First-principles data

Task: estimate the HSE06 result for ZrCu2Zn in Fm-3m (r2SCAN structure).
Answer: ballistic conductance per area (across the (001) plane) 0.429 ×10¹⁵ S/m², ballistic conductance per area (across the (110) plane) 0.452 ×10¹⁵ S/m² and ballistic conductance per area (across the (111) plane) 0.464 ×10¹⁵ S/m²

Task: estimate the PBEsol result for zirconium silicon telluride (ZrSiTe) in #129 (crystal structure from r2SCAN) (remark: without dispersion, so weakly bound layers or chains may lie too far apart).
Answer: ballistic conductance per area (across the (001) plane) 0.0830 ×10¹⁵ S/m², ballistic conductance per area (across the (100) plane) 0.323 ×10¹⁵ S/m², ballistic conductance per area (across the (110) plane) 0.305 ×10¹⁵ S/m², ballistic conductance per area (across the (101) plane) 0.307 ×10¹⁵ S/m² and ballistic conductance per area (across the (111) plane) 0.296 ×10¹⁵ S/m²